First-principles data

We ran transition-state theory on optB88-vdW//r²SCAN+rVV10 on the reaction Ru(EtCp)2 → C14H17Ru* + H* (by C-H scission; Ru(EtCp)2 = bis(ethylcyclopentadienyl)ruthenium) on Ru(0001) precovered with one monolayer of H in threefold fcc hollows (1.01 nm² cell, gas at 10 Pa) (remark: r2SCAN+rVV10 missed its lab check on sticking probabilities; another reaction may be faster; assumes that the H is carried off) and found that its base-10 logarithm of the per-site net rate in s⁻¹ at 150 °C, assuming no competing reactions is -9.3, its base-10 logarithm of the per-site net rate in s⁻¹ at 250 °C, assuming no competing reactions is -7.7, its base-10 logarithm of the per-site net rate in s⁻¹ at 350 °C, assuming no competing reactions is -6.7 and its base-10 logarithm of the per-site net rate in s⁻¹ at 450 °C, assuming no competing reactions is -5.9.
We ran DFT (PBEsol) on polar orthorhombic (Pca21) HfO2 with La on 6.25% of the cation sites and Nb on 6.25% of the cation sites ((001) film at +2% biaxial strain, one quasi-random Hf28La2Nb2O64 cell, single domain, axis 1 the long one and 3 along the polarization as counted from fluorite) (remark: not checked against measurements) and found that its C<sub>44</sub> is 79 GPa, its C<sub>55</sub> is 57 GPa and its C<sub>66</sub> is 93 GPa.
We ran transition-state theory on r²SCAN+rVV10 on the reaction PH2(tBu) → C4H10P* + H* (by P-H scission, with the H going to the surface's O; PH2(tBu) = (tert-butyl)phosphine) on amorphous Al<sub>2</sub>O<sub>3</sub> with 7.2 OH/nm² (1.11 nm² cell, gas at 10 Pa) (remark: this method missed its lab check on sticking probabilities; a lower path may exist; one patch of a glass that a learned potential made; the product can fall back, so it assumes a further step that takes 1 s; the slab has a lower form) and found that its base-10 logarithm of the per-site net rate in s⁻¹ at 150 °C, assuming no competing reactions is -17.7, its base-10 logarithm of the per-site net rate in s⁻¹ at 250 °C, assuming no competing reactions is -16.9, its base-10 logarithm of the per-site net rate in s⁻¹ at 350 °C, assuming no competing reactions is -16.3 and its base-10 logarithm of the per-site net rate in s⁻¹ at 450 °C, assuming no competing reactions is -15.8.
When an In atom (bonded to 6 O; to 5 O without the defect; 3.78 Å from the defect) at an O vacancy (charge +2; the missing O was bonded to 2 In and 1 Zn; nearest metals Zn at 2.0 Å, In at 2.4 Å, In at 2.6 Å, In at 3.1 Å and Zn at 3.1 Å) in amorphous In-Ga-Zn oxide (In:Ga:Zn = 4:2:3) is calculated with HSE06 on r²SCAN geometries (remark: such values missed their lab check, which had only other elements; a learned potential made the glass), the nuclear quadrupole interaction constant C_Q(¹¹⁵In) is -195 MHz.
When acid hydrolysis of the Si–O bond in the SiO<sub>2</sub> cluster model Si(OH)<sub>2</sub>F-OSi(OH)<sub>3</sub> by aqueous H<sub>3</sub>O⁺ (3 further explicit waters, etchant at 1 mol/L, associative path) is calculated with LC-ωPBE-D3(BJ)/SMD//B3LYP-D4 (remark: this method missed its lab check; the change with temperature is unreliable; probably too high, as the hydronium must stay beside the bond), the log10 k (Eyring, per bond, k in s⁻¹, 80 °C, 1 M etchant) is -0.8 and the log10 k (Eyring, per bond, k in s⁻¹, 160 °C, 1 M etchant) is -0.6.
We ran DFT (r2SCAN) on a freestanding nanowire (growth direction [0001], diameter 0.87 nm) of hexagonal TaN (P-6m2, #187) (16 atoms per repeat, as Ta8N8) (remark: not checked against measurements; magnetic here, unlike the bulk, perhaps spuriously) and found that its E − E<sub>bulk</sub> per atom at 0 K is 0.877 eV atom⁻¹ and its excess energy normalized by the nominal surface area at 0 K is 2.84 J m⁻².
We ran rev-vdW-DF2 on the reaction Ir(MeCp)(chd)* → Ir(cyclo[C(CH2)CHCHCHCH])(chd)* + H* on Ir(111) precovered with 1.2 (MeCp) per nm² (1.61 nm² cell, chd: 1,3-cyclohexadiene) (remark: this method missed its lab check on clean surfaces' barriers; it binds differently on the clean surface) and found that its change in transition-state energy from the clean surface, with both energies relative to the gas is 0.42 eV.
When an O atom (bonded to 1 Ga and 2 Zn; 2.74 Å from the defect) at an O vacancy holding one H (charge -1; as H on metal; the missing O was bonded to 1 In and 3 Zn; nearest metals Zn at 1.7 Å, In at 2.0 Å, Zn at 2.3 Å, Zn at 3.1 Å and Zn at 3.2 Å) in a-InGaZnO<sub>4</sub> at a low density of 4.75 g/cm³ is calculated with HSE06 on r²SCAN geometries (remark: such values missed their lab check; a learned potential made the glass; it may ionize in a larger cell; metals trap two of the electrons, and in HSE06 such forms are almost never as stable as charge +1), the oxygen-17 quadrupolar coupling C_Q is 5.71 MHz.